Crystal, Space group, System, Theory, Remark, Result
Hf₆Si₂P, P31m, "Vac_Si×, 54 atoms per supercell", r2SCAN meta-GGA, -, mean outward NN displacement Δr around the defect 0.008 Å; maximum atomic displacement in the host lattice 0.133 Å
ordered Sc₀.₇₅Ga₀.₂₅N, C2/m, "(010) facet, 6.2 Å slab", r2SCAN+rVV10+SOC, doubtful: it includes the strain energy of another functional's geometry, surface energy per unit area 2.70 J/m2
ordered SrNi₂Ge₀.₅Si₀.₅, P-3m1, -, GAM, -, density of states N(E) averaged over approximately EF ± 0.2 eV 0.682 states/eV per atom
GaB₄P₅, R3m, "Al_Ga, 1 of 4 replaced", r2SCAN meta-GGA, -, substitution energy E_sub -0.32 eV
ordered Sc₀.₂₅In₀.₅Al₀.₂₅N, P2/m, "C_N (next to 2 Al, 3 In and 1 Sc), 1 of 16 replaced", DD-r2SCANH, doubtful, calculated largest gap near EF 1.522 eV; total magnetic moment per cell 1 μB; max. atomic spin moment ms 0.275 μB
ordered MgS₀.₅Te₀.₅, I-42d, "(110) facet, 8.6 Å slab", HISS, -, ionization energy 6.68 eV
K3NaFeCl6, R-3c, -, HSE06 hybrid DFT, doubtful: the cell's symmetry or starting geometry may have kept it from a lower structure, calculated largest gap near EF 3.730 eV; calculated HOMO-LUMO energy gap ΔEHL 3.730 eV
HfTe, P4/nmm, -, BEEF-vdW, -, compression modulus 43 GPa
ZrInTe, I4/mmm, "(100) facet, 8.0 Å slab", DFT (PBEsol), -, surface energy per unit area 1.11 J/m2
PbMn₂O₆, P-31m, "(11-20) facet, 4.9 Å slab", HSE06 hybrid DFT, not the ground state, ionization energy 7.78 eV
W₆Mo, C2/m, -, PET-OMAD-S (machine-learned potential), -, volume per atom 15.7 Å³ per atom
HfVS₂Se₂, C2/m, "two-dimensional structure, 1-layer slab", r2SCAN+D3(BJ), doubtful: it includes the strain energy of another functional's geometry, enthalpy of formation -1.21 eV atom⁻¹
SrPdAl₃, I4mm, -, MACE-MPA-0 (machine-learned potential), -, enthalpy of formation -0.54 eV atom⁻¹
CoPtNi₃Cu₂Al₇, Amm2, -, vdW-DF2, -, calculated electronic band gap 0.00 eV
SnBi₂As₂S₇, Cm, -, DFT (PBEsol), -, enthalpy of formation -0.27 eV atom⁻¹
AlICl₆, P2₁, "Te_I, 1 of 6 replaced", HSE06+D3(BJ), doubtful: it includes the strain energy of another functional's geometry, substitution energy E_sub -0.59 eV
Y₂InN, Cmcm, "(001) facet, 4.8 Å slab", TM, -, calculated electronic band gap 0.00 eV
Cs₂WOBr₂Cl₃, Fmm2, -, PET-MAD-S 1.6 (machine-learned potential), -, compression modulus 11 GPa
NiSe, P6₃/m, "(0001) facet, 3.7 Å slab", r2SCAN meta-GGA, -, ⟨dNN⟩ 2.226 Å; separation of the film's two opposite outermost atomic planes 2.025 Å; minimum distance between any two atoms 2.226 Å
Li₃TaO₄, I-43m, -, HSE06 hybrid DFT, -, CBM effective mass 1.23 m0
SbSeO, C2, -, MACE-MPA-0+D3(BJ) (machine-learned potential), doubtful: it relaxed to a cell whose proportions differ from the given one's by over 8%, lowest zone-center optical phonon frequency (negative if imaginary) 37.13 cm-1
TiNbWAl₉, Cm, "Vac_Al× (next to 8 Al, 3 Nb and 1 Ti), 36-atom supercell, referenced to the pure elements", rSCAN, doubtful: it includes the strain energy of another functional's geometry, ΔEf 2.59 eV
Pt₃CuAl₂, P4/mmm, "(110) facet, 8.0 Å slab", TASK, -, work function φ 4.70 eV
Ca₆Pt₅Au, Immm, "(001) facet, 22.0 Å slab", optPBE-vdW, doubtful: it includes the strain energy of another functional's geometry, surface energy per unit area 0.91 J/m2